Simulation summary

| Formula | Space group | Case | Functional | Remark | Result |
|---|---|---|---|---|---|
| cubic Ru-Al compound RuAl | Pm$\bar{3}$m | germanium diffusing by the vacancy mechanism, on the Al sublattice, in a pair with one Al vacancy | PBEsol on r2SCAN geometries | not checked against measurements; a structure wasn't relaxed in its final electronic state; the vacancy wasn't relaxed in its final electronic state | solute-vacancy binding energy (positive if they attract) 0.08 eV |
| a-Si$_3$N$_4$ with 4.3 NH$_2$/nm² and 4.3 NH/nm² | - | reaction [C4H10N]H* + HfCp(NMe2)3 → [C4H10N]Hf(C5H5)(NMe2)2* + HNMe2 (HfCp(NMe2)3 = (cyclopentadienyl)tris(dimethylamido)hafnium) at a full inhibitor layer of butylamine (bound by BuNH2 → C4H11N*; 1.7 per nm²), A = 1.16 nm², P = 10 Pa | transition-state theory on ωB97M-V//r2SCAN+rVV10 | not checked against measurements; a product has no bond to the surface, and might desorb; an unconfirmed saddle; its edge-sharing tetrahedra may be unusually reactive; one patch of a glass that a learned potential made; other bonds change too; the slab has a lower form; with estimated vibrations | log10 of the reverse rate constant in s⁻¹ (250 °C) 7.8 |
| amorphous SiCN:H dielectric whose H atomic fraction is 21% (represented by Si$_{46}$N$_{32}$C$_{26}$H$_{28}$) | - | reaction Si-C + H2O → Si-OH + H-C of one molecule with one Si-C bond, attack at the Si of one SiN2C2 unit, 1.9 Å bond taken as typical, leaving C attached to 2 H and 2 Si at 107°, 110° and 112° to this bond | transition-state theory on r2SCAN+rVV10 | not checked against measurements; the glass is a bond-switching model; other bonds change too; this glass's gap and easiest reactions may be those of defects; may be several orders of magnitude too high; no tunnelling or back reaction | log10 of the rate per bond in s⁻¹ (in equilibrium with the gas at 1 bar, 25 °C) -34.5 |
| decomposition BO* → B* + O* on the Si-terminated RhSi(011) slab (MnP prototype, axes b < a < c) | - | - | rev-vdW-DF2 | this method missed its lab check | activation barrier from the adsorbed reactant 2.55 eV |
| initially bare Cu(110), after adsorbing 8.4 H per nm² | - | removal of one surface atom as Cu(g), 0.72 nm² cell | rev-vdW-DF2//r2SCAN+rVV10 | not checked against measurements; an upper bound | removal energy (at the easiest site found, with any ligands taken from the surface) 3.79 eV |
| H atom elimination from PH(SiH$_3$) upon gas-phase electron capture to leave the P(SiH$_3$)⁻ anion | - | - | PBE0-D3(BJ)//ωB97X-D3(BJ) | not checked against measurements | thermochemical threshold energy at 0 K 1.57 eV |
| α-AlF$_3$(01$\bar{1}$2) with a single AlF$_3$ ad-unit | - | reaction Al* + 3 F* + 2 HCl(g) → AlFCl2(g) + 2 HF(g) at the added Al atom (originally bonded to 5 F), 1.92 nm² surface cell | RPBE//r2SCAN+rVV10 | r2SCAN+rVV10 missed its lab check on which materials etch | overall reaction energy per atom removed 2.22 eV |
| an isolated pair of neutral Co and Tl atoms | - | lowest electronic state found | scalar-relativistic r2SCAN | - | highest occupied orbital energy (2.4 Å apart) -4.26 eV |
| CHCCHCCCHCHO adsorbate on Ru(10$\bar{1}$1) | - | - | RPBE//rev-vdW-DF2 | the same calculation in rev-vdW-DF2 missed its lab check on binding energies | harmonic free energy of adsorption at 10 Pa (200 °C) -3.60 eV; harmonic free energy of adsorption at 10 Pa (300 °C) -3.25 eV; harmonic free energy of adsorption at 10 Pa (400 °C) -2.89 eV |
| mixed OH- and H-terminated Ge(100)-(2×1), one of each on every dimer, OH all on one side of the dimer row | - | reaction O-H* + WF6 → O-WF5* + HF (first ligand exchange), 1.28 nm² surface cell | rev-vdW-DF2//r2SCAN+rVV10 | not checked against measurements | adsorption energy before reaction (negative if bound) -0.70 eV; reaction energy (from the separated reactants to the separated products) -0.60 eV; reaction energy (from the separated reactants to the adsorbed products, before desorption) -1.20 eV; desorption energy of the gaseous product 0.60 eV |
| diamond cubic Si | Fd-3m | B on Si's site next to In on Si's site, charge -1, spin 1/2, about C3v symmetry, nucleus: Si with 4 Si at 2.36 to 2.39 Å, 3.54 Å from the atom with the most spin, mean of 3 alike | DD-PBE0 on HSE06 geometries | the isotropic part lacks core polarization | isotropic ²⁹Si hyperfine coupling a -27.1 MHz; axial ²⁹Si hyperfine coupling b (A∥ = a + 2b) -6.34 MHz |
| wurtzite ZnO | P63mc | Mo on Zn's site, in its lowest form at each charge | r2SCAN | not checked against measurements | relaxation volume (charge +2, Fermi level at the valence band top) 12.1 Å³; relaxation volume (charge +2, Fermi level at the conduction band bottom) 15.4 Å³; slope of the formation energy with tensile biaxial strain in the (001) plane (charge +2, Fermi level at the valence band top) -198 meV/%; slope of the formation energy with tensile strain under uniaxial stress along [100] (charge +2, Fermi level at the valence band top) -52 meV/% |
| breaking of the Si-N bond by H$_2$PO$_4$⁻(aq) in SiN_x modeled as the cluster Si(NH$_2$)$_2$(OH)-NHSiH$_3$ | - | with 3 extra explicit water molecules and 1 M etchant, via an associative route | PBE0-D3(BJ)/SMD//B3LYP-D4 | this method missed its lab check; the change with temperature is unreliable; ωB97M-V's Si-N barriers are far below those from measured etch rates | log10 of the Eyring rate per bond in s⁻¹ (80 °C, 1 mol/L of etchant) 6.2; log10 of the Eyring rate per bond in s⁻¹ (160 °C, 1 mol/L of etchant) 5.6 |
| HfO$_2$($\bar{1}$11) (monoclinic, hydroxylated, terminal OH 2.3/nm², bridging OH 2.3/nm²) | - | band of the Hf-O stretch of OH bonded to two Hf (mixed with the skeletal bend at Hf bonded to two Cl and four O; one mode per cell) at the reacting site after the step O-HfCl3* + H2O → O-HfCl2(OH)* + HCl (earlier: HfCl4 binds at O-H and loses Cl as HCl), cell area 1.3 nm² | PBEsol | such values missed their lab check in r2SCAN+rVV10; the product may have lower forms; less sure, as it couples to atoms that were held | harmonic wavenumber 427 cm-1 |
| gas-phase protolysis Co(acac)2 + HCOOH → Co(HCOO)(acac) + Hacac | - | Hacac: acetylacetone (enol), acac: acetylacetonate | PBE0-D3(BJ)//ωB97X-D3(BJ) | the same calculation in ωB97M-V missed its lab check on transition metals' reaction enthalpies | reaction enthalpy at 298 K 36.0 kJ/mol |
| monoclinic InGaZnO$_4$ (indium gallium zinc oxide) | P2/m | vanadium incorporated on the gallium sublattice, ordered cation arrangement, net magnetization 1 μB (q = +1), 2 μB (q = 0) | HISS | - | mass-weighted displacement ΔQ between the charge states (+1/0) 2.99 amu^½ Å; largest displacement of an atom between the charge states (+1/0) 0.30 Å |
| 4H-SiC | P63mc | Ti on Si's site, on the 2a site with 4 C neighbours at a mean 1.88 Å | HSE06 | this method missed its lab check on levels | emission width at 300 K (hole capture at charge -1) 0.48 eV |
| a-Al$_2$O$_3$ (7.2 OH/nm²) | - | reaction O-H* + HfCl4 → O-HfCl3* + HCl at a full inhibitor layer of (dimethylamino)trimethylsilane (bound by SiMe3(NMe2) + H* → SiC3H9* + C2H7N; 2.7 per nm²), less one molecule per cell,, A = 1.11 nm², P = 10 Pa | transition-state theory on HSE06-D3(BJ)//r2SCAN+rVV10 | not checked against measurements; one patch of a glass that a learned potential made; the slab has a lower form; with estimated vibrations | log10 of the net rate per site in s⁻¹, ignoring competing reactions (150 °C) 1.6; log10 of the net rate per site in s⁻¹, ignoring competing reactions (250 °C) 3.6; log10 of the net rate per site in s⁻¹, ignoring competing reactions (350 °C) 4.0 |
| Mo_i in amorphous TaN | - | starting positions at the largest voids, after relaxation, mean over sites | r2SCAN | this method missed its lab check; a learned potential made the glass; the glass settled further at some sites; single hops understate the barrier to diffusion | barrier of the easiest single hop 1.87 eV; solution energy at the easiest hop's saddle (against bulk Mo) 2.82 eV |
| isolated neutral Be–Pd atom pair | - | pair energy minus the sum of the isolated-atom energies, lowest state found | scalar-relativistic LDA | not checked against measurements | interaction energy (0.9 Å apart) 46.69 eV; interaction energy (1 Å apart) 26.55 eV; interaction energy (1.1 Å apart) 14.55 eV; interaction energy (1.2 Å apart) 7.307 eV; interaction energy (1.3 Å apart) 2.873 eV; interaction energy (1.4 Å apart) 0.131 eV |
| In-Ga-Zn oxide (amorphous, 1:2:1 metal atomic ratio) | - | In atom (with a share of the trapped electrons; neighbours O at 2.12, 2.14, 2.22, 2.31 and 2.52 Å; nearest metal Ga at 2.60 Å; 4.31 Å from the defect) at interstitial H (charge -1; as a hydroxyl; nearest metals Ga at 2.4 Å, In at 2.5 Å, Ga at 2.8 Å, Ga at 2.9 Å and In at 3.0 Å) | LAK ΔSCF on r2SCAN geometries | not checked against measurements; a learned potential made the glass; it may ionize in a larger cell; metals trap two of the electrons, and in HSE06 such forms are almost never as stable as charge +1; includes a lasting rearrangement of the glass; without the cell's charged background, about 0.2 eV higher per unit of positive charge | core-level In 3d binding-energy shift (relative to its element's mean in the defect-free film) -0.93 eV |
| the reaction Ir(EtCp)(chd)* → Ir(EtCp)* + chd* on Ir(211) | - | chd: 1,3-cyclohexadiene | optB88-vdW//rev-vdW-DF2 | this method puts whole depositions too far uphill | reaction energy (each species adsorbed separately) -1.55 eV |
| [MoCl$_2$(OH)(H$_2$O)$_3$](aq) | - | six-coordinate octahedral, total spin 3/2 | B3LYP-D4/C-PCM with 12 explicit outer waters | - | mean bond length from Mo to Cl 2.475 Å; mean bond length from Mo to hydroxide 2.074 Å; mean bond length from Mo to water 2.166 Å; number of hydrogen bonds donated to the outer waters 6; number of hydrogen bonds accepted from the outer waters 5 |
| oxidation by aqueous H$_2$O$_2$ of the Si–Si bond in silicon modeled as a SiH$_2$(OH)–Si(SiH$_3$)$_3$ cluster | - | multistep oxidation in 1 M etchant with 3 extra explicit solvent waters | PBE0-D3(BJ)/SMD//B3LYP-D4 | this method missed its lab check; the change with temperature is unreliable | log10 of the Eyring rate per bond in s⁻¹ (80 °C, 1 mol/L of etchant) 0.9 |
| an intermediate of the gas-phase ligand exchange MoF5 + Al(CH3)2Cl → MoClF4 + Al(CH3)2F | - | doublet, with both the old and the new bonds | ωB97X-V | - | Al-F distance (bond that the reaction forms) 1.83 Å; Al-F Mayer bond order (bond that the reaction forms) 0.54 |
| Ni(cyclo[C(CHCH3)CHCHCHCH])(EtCp) adsorbed on Al/Ni-terminated NiAl(110) | - | - | optB88-vdW//rev-vdW-DF2 | the same calculation in rev-vdW-DF2 missed its lab check | formation energy (against Ni(s), CH4(g) and H2(g)) 13.99 eV |
| bare W(110) surface | - | MoCl5 adsorbed on a full inhibitor layer of C6H6 (bound by C6H6 → C6H5* + ½ H2; 2.7 per nm²), less one molecule per cell,, 1.48 nm² supercell | transition-state theory on rev-vdW-DF2//r2SCAN+rVV10 | not checked against measurements; its electronic state is in doubt; with estimated vibrations | Arrhenius activation energy of molecular desorption (400 °C) 5.35 eV; log10 of the rate constant of molecular desorption in s⁻¹ (250 °C) -32.9; log10 of the rate constant of molecular desorption in s⁻¹ (400 °C) -21.4; log10 of the rate constant of molecular desorption in s⁻¹ (550 °C) -14.1 |
| 2-atom Pd cluster supported on α-cristobalite SiO$_2$(101) with a single-silanol density of 4.9 nm⁻² | - | adsorbed without reacting with the surface | HSE06+D3(BJ)//r2SCAN+rVV10 | the same calculation in r2SCAN+rVV10 missed its lab check | energy of the heaped or upright form less the flat-lying form 0.57 eV |
| Cu native-oxide surrogate, Cu$_2$O(100) with 5.6 bridging OH per square nanometer | - | reaction HfCp(OMe)3 → Hf(C5H5)(OMe)2* + OMe* (with one of the surface's OH pulled off it and onto the Hf, so that the unit has no bond to the surface; HfCp(OMe)3 = (cyclopentadienyl)trimethoxohafnium), 1.43 nm² supercell | optB88-vdW//r2SCAN+rVV10 | not checked against measurements; a product has no bond to the surface, and might desorb | reaction energy (from the separated reactants to the adsorbed products) -1.23 eV |
| H-passivated Si(001)-(2×1) with a single P atom in the closest equivalent top-layer position that has no bond to the reaction site | - | reaction H* + H* → H2(g) (recombinative desorption) at neighbouring atoms of two dimers in one row (Si-H and Si-H), P without H, 2.36 nm² supercell | r2SCAN+rVV10 | - | zero-point correction to the activation barrier -0.10 eV; zero-point correction to the reaction energy (to the separated products) -0.16 eV |
| polar Pca2₁ phase of ZrO$_2$ with 3.12 cat.% La and 3.12 cat.% Ta | - | unstressed, disorder represented by a single Zr$_{30}$LaTaO$_{64}$ quasirandom cell | PBEsol | not checked against measurements | mean optical permittivity 5.53 |
| dissociation of NH$_2$Cl into NHCl and H in the gas phase | - | - | r2SCAN-D4//ωB97X-D3(BJ) | not checked against measurements | bond dissociation energy at 0 K 3.64 eV |